DFT results

Crystal & Space group & Functional & Energy of mixing from AuPS2 and AuPSe2 in the Pm structure [meV/atom] \\
\hline
AuPSSe & P1 & optB88-vdW & 1.533 \\